First-principles data

r²SCAN run on Nb on ZnO(000-1) finished: interface energy = -2.56 J/m²
r2SCAN with HSE06 band edges run on ZrSi₂/Si(110) interface (remark: this method failed its lab check) finished: electron barrier = 0.50 eV, hole barrier = 0.62 eV; vs measured: ZrSi2 on Si: Schottky barrier for electrons 0.55 eV (n-type, polycrystalline contact, I-V), Schottky barrier for holes 0.55 eV (p-type Si)
r2SCAN+rVV10 with HSE06 band edges run on Na₂O(111)–Os(0001) interface finished: electron barrier = 2.54 eV
HSE06 + spin-orbit coupling run on Si0.59375Ge0.40625/Si on Si(110) finished: electron barrier from the first layer into the second = -0.095 eV, hole barrier from the first layer into the second = 0.445 eV, calculated first layer's gap = 0.772 eV, calculated second layer's gap = 1.123 eV